We ran DFT-r2SCAN on In3AsS3 [Cm] and found that its heat of formation is -0.62 eV/atom. When a neutral vacant Te site (Va_Te) in ordered PtSe1.5Te0.5 [P2/m, No. 10] (24-atom cell) is calculated with optB88-vdW, the density of states within about 0.4 eV of the Fermi energy is 0.353 states/eV per atom. We ran DFT (LDA) on Au4InSnSb2 [I4/mmm] and found that its density of states within about 0.4 eV of the Fermi energy is 0.474 states/eV per atom. We ran DFT-HSE06 on Ge substituting for Ga in Nb4InGaB2 [P-6m2] (1 in 4) and found that its substitution energy is -0.16 eV. We ran r²SCAN+SOC on Ta substituting for Nb in Hf2NbS3Te3 [P3m1] (1 in 4) and found that its density of states within about 0.4 eV of the Fermi energy is 0.397 states/eV per atom. We ran DFT-PBEsol on ZrMoN [P4/nmm] and found that its minimum optical phonon frequency ω_min at the Γ point (imaginary modes negative) is 136.1 cm⁻¹. When brownmillerite Ca2Al2O5 is calculated with DFT (LDA), the calculated largest eigenvalue gap in the neighborhood of the Fermi level is 3.664 eV and the calculated HOMO-LUMO gap is 3.664 eV. When Sc2IrAl [P4/mmm] is calculated with HSEsol, the calculated band-gap energy is 0.00 eV. We ran vdW-DF-C09 on a (001)-oriented surface of CaBi2O4 [C2/m, No. 12] (12.2 Å film) and found that its surface energy per unit area is 0.46 J/m2. When ZrCr5MoP4 [Amm2] is calculated with DFT-PBEsol, the net magnetic moment μ is 0.15 Bohr magnetons per atom. When the (001) surface of Li2Ta3N5 [C2/m] (9.6 Å film) is calculated with DFT-r2SCAN (remark: doubtful: the cell's symmetry or starting geometry may have kept it from a lower structure), the surface energy per unit area is 2.07 J/m2. When a (10-10)-oriented surface of CaY2Ag6 [P6/mmm, No. 191] (7.0 Å film) is calculated with DFT-PBEsol, the density of states within about 0.2 eV of the Fermi energy is 0.584 states/eV per atom. We ran DFT (LDA) on a (001)-oriented surface of NbCo [Pnma, No. 62] (10.0 Å film) and found that its WF is 3.89 eV. When Bi incorporated on the Ge sublattice (Bi_Ge) (site 4 of 5) in SnGe5 [P63mc, No. 186] (1 in 40) is calculated with DFT (LDA) (remark: doubtful: it includes the strain energy of another functional's geometry), the substitution energy is 0.86 eV. When TaIr8Al27 [R3m] (far pair) is calculated with DFT-r2SCAN, the density of states within about 0.4 eV of the Fermi energy is 0.164 states/eV per atom and the pairwise interaction energy ΔE_int (positive = repulsive) is 0.503 eV. We ran HSE12s on the (101) surface of FeAuZn [P4/nmm] (11.3 Å film) (remark: doubtful: it includes the strain energy of another functional's geometry) and found that its surface energy per unit area is 1.12 J/m2. We ran PET-OMat-S (machine-learned potential) on Sc2Pd2Sn [P4/mbm, No. 127] and found that its mean atomic volume is 19.4 Å^3/atom. When MoPt3Pd3 [P63/m, No. 176] is calculated with DFT-r2SCAN, the mean atomic volume is 15.0 Å^3/atom. We ran DFT-PBEsol on Cu substituting for Ni in CaNi2Zn3 [P6/mmm] (1 in 12) and found that its density of states within about 0.4 eV of the Fermi energy is 0.471 states/eV per atom. We ran r²SCAN+D3(BJ) on Ga [Cmcm, No. 63] and found that its density of states within about 0.2 eV of the Fermi energy is 0.316 states/eV per atom and its ⟨vF⟩ is 14.34 10⁵ m/s. We ran r²SCAN+SOC on a (10-11)-oriented surface of Mg4Au2In [R-3m, No. 166] (4.0 Å film) and found that its WF is 3.22 eV. When a nanosheet of YFBr2 [P63/mmc, No. 194] (3 layers) is calculated with DFT (LDA), the calculated smallest direct gap is 3.737 eV. When Y3C [R-3m, No. 166] is calculated with r²SCAN+SOC, the density of states within about 0.2 eV of the Fermi energy is 1.099 states/eV per atom and the ⟨vF⟩ is 1.782 10⁵ m/s. When Bi5SbTe9 [Cm] is calculated with MACE-MPA-0+D3(BJ) (machine-learned potential), the mean atomic volume is 33.5 Å^3/atom. When Si incorporated on the C sublattice (Si_C) in LaRu2Zn2C [P4/mmm, No. 123] (1 in 4) is calculated with AM05, the density of states within about 0.4 eV of the Fermi energy is 0.462 states/eV per atom. When the (10-10) surface of Hg2NbF6 [P-31m] (13.0 Å film) is calculated with DFT-HSE06, the density of states within about 0.2 eV of the Fermi energy is 0.078 states/eV per atom. When a neutral vacant C site (Va_C) (site 1 of 5) in ordered Ta0.5Nb0.5C [P-1, No. 2] (32-atom cell, from the pure elements) is calculated with DFT-r2SCAN, the formation energy E_f is 0.61 eV. When a (110)-oriented surface of K2GeF6 [Fm-3m, No. 225] (11.6 Å film) is calculated with GAM, the VBM depth below vacuum is 8.49 eV. We ran DFT-PBEsol on a neutral Au-on-Pd antisite defect (Au_Pd) in ScPdAuZn [F-43m, No. 216] (32-atom cell, from the pure elements) and found that its formation energy E_f is 0.30 eV. When a neutral C interstitial in MgCu9In2 [C2/m] (36-atom cell) is calculated with DFT-PBEsol, the density of states within about 0.4 eV of the Fermi energy is 0.341 states/eV per atom. When a neutral vacant Si site (Va_Si) (site 2 of 4) in CaY3Si8 [P-4m2, No. 115] (48-atom cell) is calculated with DFT-PBEsol, the density of states within about 0.4 eV of the Fermi energy is 0.373 states/eV per atom. When Pd incorporated on the Rh sublattice (Pd_Rh) in CrIr2Rh [Ama2, No. 40] (1 in 8) is calculated with TM, the density of states within about 0.4 eV of the Fermi energy is 0.902 states/eV per atom, the DOS spin polarization near EF is 36.97 %, the total magnetic moment per cell is 7.086 μB and the largest local spin magnetic moment μ_spin is 1.604 μB.